First-principles data

formula  case  functional  remark  result
alpha-aluminium oxide  lanthanum–zirconium defect pair (La_Al–Zr_Al), charge -1, spin 1, about C1 symmetry, nucleus: O with 2 Al at 1.73 to 1.82 Å, 1 Zr at 2.09 Å and 1 La at 2.40 Å, 2.09 Å from the atom with the most spin  HSE06  -  isotropic ¹⁷O hyperfine coupling a 3.37 MHz; axial ¹⁷O hyperfine coupling b (A∥ = a + 2b) 1.45 MHz; quadrupole coupling eQVzz/h of ¹⁷O -2.03 MHz; field-gradient asymmetry η 0.71; net spin on the atom (in its Voronoi cell) 0.095 electrons; net s spin on the atom (in its PAW sphere) -0.001 electrons
monoclinic zirconium oxide  aluminum–hydrogen defect pair (Al_Zr–H_i), charge +1, spin 1/2, about C1 symmetry, nucleus: O with 1 Al at 1.98 Å and 3 Zr at 2.22 to 2.70 Å, 2.47 Å from the atom with the most spin  DD-PBE0 on HSE06 geometries  a lower, rearranged state exists  isotropic ¹⁷O hyperfine coupling a -20.4 MHz; axial ¹⁷O hyperfine coupling b (A∥ = a + 2b) -21.4 MHz; net spin on the atom (in its Voronoi cell) 0.130 electrons